Computed values

A Si-for-Ir substitution in tetragonal iridium oxide (IrO2) (space group #136) was studied in RPBE on r2SCAN geometries (remark: not checked against measurements), where its dissolution energy of Si with elemental bulk Si and Ir as reference states equals -4.22 eV.
Within PBEsol on r2SCAN geometries, a Ni-for-C substitution in hexagonal vanadium aluminum carbide (V2AlC) (space group #194) (remark: not checked against measurements) is found to have a Ni impurity formation energy, referenced to bulk Ni and diamond of 4.74 eV.
Br in an interstitial position in tetragonal TiAlN2 (space group #141) (most stable site, Br taken from HBr with release of H2) was studied in r2SCAN+rVV10 on rescaled r2SCAN geometries (remark: not checked against measurements; the small cell strains the interstitial, raising its energy), where its E_sol (no ZPE) equals 10.42 eV and its energy of solution corrected for zero-point vibrations using r2SCAN frequencies equals 10.44 eV.
Within PBEsol on r2SCAN geometries, a Cd-for-Al substitution in cubic ScAl (space group #221) (rich limits set by the pure elements or spontaneous vacancies, ignoring other compounds) (remark: not checked against measurements) is found to have a defect formation energy of dissolved Cd, Sc-rich chemical potentials, bulk Cd reference of -0.63 eV and a defect formation energy of dissolved Cd, Al-rich chemical potentials, bulk Cd reference of 0.31 eV.
an additional silver atom in the amorphous In2O3 matrix (charge +2, Fermi level at mid-gap, mean over cells' lowest sites) was studied in r2SCAN meta-GGA (remark: not checked against measurements; a learned potential made the glass), where its solution energy with bulk silver as the reference state equals 0.48 eV and its solution energy relative to a free Ag atom equals -2.40 eV.
Within RPBE on r2SCAN geometries, a Bi-for-Ni substitution in orthorhombic dinickel silicide (Ni2Si) (space group #62) (the lowest of the inequivalent sites) (remark: not checked against measurements) is found to have a dissolution energy of Bi with elemental bulk Bi and Ni as reference states of 5.20 eV.
Within RPBE on r2SCAN geometries, a Nb-for-Rh substitution in cubic rhodium aluminide (RhAl) (space group #221) (remark: not checked against measurements) is found to have a dissolution energy of Nb with elemental bulk Nb and Rh as reference states of 2.76 eV.
Within r2SCAN meta-GGA, C trapped at a vacancy of Si in hexagonal palladium silicide (Pd2Si) (space group #189) (the lowest of the inequivalent Si sites, C next to 6 Pd, including the vacancy's formation, C taken from CH4 with release of H2, removed Si referred to the pure element) (remark: not checked against measurements) is found to have an E_sol (no ZPE) of 5.58 eV and a ZPE-corrected solution energy of 4.97 eV.
Within optB86b-vdW on r2SCAN geometries, a Hf-for-Si substitution in orthorhombic titanium monosilicide (TiSi) (space group #62) (remark: not checked against measurements) is found to have a dissolution energy of Hf with elemental bulk Hf and Si as reference states of 3.65 eV.
Within PBEsol on r2SCAN geometries, an extra Ti atom in amorphous Si2N2O (charge +2, Fermi level at mid-gap, mean over cells' lowest sites) (remark: not checked against measurements; a learned potential made the glass; the guest binds to a flaw of the glass in some cells; this method may prefer other sites) is found to have a solution energy with bulk titanium as the reference state of 0.44 eV and a solution energy relative to a free Ti atom of -5.38 eV.
One Ar atom in amorphous phase of Na2Si2O5 (at one cell's lowest site, centred 2.63 Å from the nearest atom of the undisturbed glass, closest contact Ar to Na 2.80 Å) was studied in r2SCAN+rVV10 (remark: not checked against measurements; a learned potential made the glass), where its dissolution energy (referenced to the free gas, negative if favorable) equals 0.06 eV and its zero-point energy (ZPE) contribution to the energy of solution equals 0.02 eV.
Within RPBE on r2SCAN geometries, a Ta-for-Au substitution in cubic purple plague (AuAl2) (space group #225) (remark: not checked against measurements) is found to have a dissolution energy of Ta with elemental bulk Ta and Au as reference states of 3.87 eV.
A Ga-for-Rh substitution in orthorhombic rhodium silicide (RhSi) (space group #62) (rich limits set by the pure elements or spontaneous vacancies, ignoring other compounds) was studied in optB86b-vdW on r2SCAN geometries (remark: not checked against measurements), where its defect formation energy of dissolved Ga, Rh-rich chemical potentials, bulk Ga reference equals 2.24 eV and its defect formation energy of dissolved Ga, Si-rich chemical potentials, bulk Ga reference equals 0.67 eV.
Within r2SCAN meta-GGA, Pd on Ta's site in Ta2C (space group P-3m1) (rich limits set by the pure elements or spontaneous vacancies, ignoring other compounds) (remark: not checked against measurements) is found to have a defect formation energy of dissolved Pd, Ta-rich chemical potentials, bulk Pd reference of 2.74 eV and a defect formation energy of dissolved Pd, C-rich chemical potentials, bulk Pd reference of 1.65 eV.
Within PBEsol on r2SCAN geometries, Bi on Al's site in TiAl3 (space group I4/mmm) (the lowest of the inequivalent sites, rich limits set by the pure elements or spontaneous vacancies, ignoring other compounds) (remark: not checked against measurements) is found to have a defect formation energy of dissolved Bi, Ti-rich chemical potentials, bulk Bi reference of 0.57 eV and a defect formation energy of dissolved Bi, Al-rich chemical potentials, bulk Bi reference of 1.11 eV.
Within RPBE on r2SCAN geometries, a La-for-Zr substitution in orthorhombic zirconium disilicide (ZrSi2) (space group #63) (rich limits set by the pure elements or spontaneous vacancies, ignoring other compounds) (remark: not checked against measurements) is found to have a defect formation energy of dissolved La, Zr-rich chemical potentials, bulk La reference of 1.46 eV and a defect formation energy of dissolved La, Si-rich chemical potentials, bulk La reference of -0.20 eV.